Calculations on SrFe$_2$O$_4$ [P2$_1$] (temperature: 300) with Boltzmann equation in the hybrid HSE06 (remark: without scattering by spins) yield an average lattice thermal conductivity at 300 K from the Boltzmann transport equation (HSE06) of 1.64 W/(m K), a lattice thermal conductivity along the least conductive direction at 300 K (BTE, HSE06) of 1.42 W/(m K) and a highest-to-lowest directional ratio of lattice thermal conductivity κ$_l$ at 300 K obtained by solving the BTE with HSE06 of 1.32.